compound; space group; system; functional; remark; surface energy [J/m2]
CoNiCu; P4/nmm; (100)-oriented surface, 6.2 Å thick; r2SCAN; doubtful: it includes the strain energy of another functional's geometry; 2.26